Simulation summary

AuNi3Sb8 in R-3, no. 148 by DFT (r2SCAN) -> calculated electronic band gap 0.00 eV
MgCu2I4 in P-3m1, no. 164 by hybrid DFT (HSE06) -> calculated electronic band gap 3.09 eV
MoCs2Cl4 in P4/mmm, no. 123 by HSEsol -> calculated electronic band gap 3.13 eV
Mg2Y2S5 in Cmcm, no. 63 by r2SCAN+rVV10 -> calculated electronic band gap 2.01 eV
cesium tetrafluoroarsenite in P21, no. 4 by DFT (r2SCAN) -> calculated electronic band gap 4.80 eV
Li7Ag5Sb4 in P-43m by DFT-PBE -> calculated electronic band gap 0.00 eV
CuK5Sb2 in P63/mmc, no. 194 by hybrid DFT (HSE06) -> calculated electronic band gap 1.14 eV
Ti3K2Cs2F12 in C2/m, no. 12 by r2SCAN+U -> calculated electronic band gap 1.55 eV
lithium metaarsenate in Fddd, no. 70 by DFT (r2SCAN) -> calculated electronic band gap 4.16 eV
ThAl2CaO6 in R32, no. 155 by hybrid DFT (HSE06) -> calculated electronic band gap 6.63 eV
NiScB2 in Pnma, no. 62, ISPIN = 1 by DFT (r2SCAN) -> calculated electronic band gap 0.00 eV
Li3SbSe4 in P-43m, no. 215 by DD-RSH-CAM with spin-orbit coupling -> calculated electronic band gap 4.41 eV
CuMn2Ge2O6(OH)4 in P21/c by hybrid DFT (HSE06) -> calculated electronic band gap 3.18 eV
TaLaBa2O6 in C2/m, no. 12 by r2SCANh -> calculated electronic band gap 4.96 eV
Rb2HgS2 in C2/m by r2SCAN+rVV10 -> calculated electronic band gap 2.52 eV
CuK3F5 in C2/c, no. 15 by DFT (r2SCAN) -> calculated electronic band gap 2.07 eV